intermetallic YHfPt6 in Amm2 by DFT-PBEsol → formation energy -1.07 eV per atom
intermetallic Co7Pt in Fm-3m, +1% equibiaxial strain in (001) by PBEsol+SOC → density of states within about 0.2 eV of the Fermi level 1.163 states/eV per atom, largest spin moment on one atom 1.766 μB, largest orbital moment on one atom, in size 0.075 μB
ordered In0.6Al0.4Sb0.6As0.4 in Cm by DFT (r2SCAN) → formation energy -0.32 eV per atom
F1 K3 O4 Se1 in P-43m, using the K3TeO4F cell parameters by hybrid DFT (HSE06) → mean electron effective mass 0.56 electron masses
C2 N4 O4 Te3 in C2/c, uniaxial [010] strain of -2.4% by r2SCAN+D3(BJ) → volume 17.2 Å³ per atom
Zr2CrN (zirconium chromium nitride) in P6_3/mmc by DFT (r2SCAN) (remark: not the ground state) → net magnetic moment 0.62 μB per atom
intermetallic FePt5 in C2/m by EAM (force field) → bulk modulus 275 GPa
W5VN6 (tungsten vanadium nitride) in P3m1 by rVV10 → density of states within about 0.4 eV of the Fermi level 0.703 states/eV per atom